Simulation summary

At the HSE06 on r2SCAN geometries level, a Zn atom (bonded to 5 O; to 4 O without the defect; 2.64 Å from the defect) at interstitial H (charge -1; as a hydroxyl; nearest metals Zn at 2.4 Å, Ga at 2.4 Å, Zn at 2.4 Å, Zn at 2.6 Å and Ga at 3.2 Å) in amorphous GaZnO_x (Ga/Zn = 1/1) (remark: such values missed their lab check; a learned potential made the glass; metals trap two of the electrons; includes a lasting rearrangement of the glass; the sign means little, as η is near 1) shows a ⁶⁷Zn NMR quadrupolar coupling parameter C_Q of 15.7 MHz.
At the r2SCAN on HSE06 geometries level, Ta on Zr's site next to interstitial H in monoclinic ZrO2 (space group P21/c) (charge +1, spin 1/2, about C1 symmetry, nucleus: Zr with 7 O at 2.05 to 2.26 Å, 3.54 Å from the atom with the most spin) (remark: not checked against measurements; this charge is never the stable one) shows a ⁹¹Zr quadrupole coupling constant CQ of -21.8 MHz.
At the rev-vdW-DF2 level, the reaction SiCl3N(CH3)2* → N(CH3)2* + SiCl3* on Co/Si-terminated CoSi2(110) (remark: DFT didn't follow the whole path) shows a dTS(N-Si), breaking bond of 1.77 angstrom, an imaginary frequency of the transition state (magnitude, rigid slab) of 131 1/cm, a q_Bader(ads) at the TS of -0.12 e and an E_ZPE(TS) − E_ZPE(IS) of -0.02 eV.
At the r2SCAN+rVV10 level, a gain peak (mostly the rock of CH3 bonded to N) in the infrared difference spectrum (after less before, reacting groups only, field normal to the surface, 20 cm-1 line width) of the step SiMe3(NMe2) → SiMe3* + NMe2* on bare (0001)-oriented β-Si₃N₄ surface (1.5 nm² cell) (remark: not checked against measurements; the product may have lower forms) shows a gain in integrated IR intensity per cell, taken as that of one line of matching height of 20 km/mol.